Simulation summary

According to HSE06, the lanthanum–vacancy complex (La_{Hf}–V_{O}) in monoclinic HfO2 (charge -2, spin 1/2, on the O site with 3 Hf at a mean 2.08 Å, about C1 symmetry, nucleus: Hf with 6 O at 2.13 to 2.44 Å, with the most spin) (remark: hardly checked against measurements for such a metal; the orbital term is left out, and may be large; the isotropic part lacks core polarization) has a ¹⁷⁷Hf A-tensor eigenvalue of smallest magnitude of 69.2 MHz, a hafnium-177 hyperfine interaction tensor eigenvalue with the middle absolute value of 92.5 MHz and a principal component of A(¹⁷⁷Hf) with the largest absolute value of 100 MHz.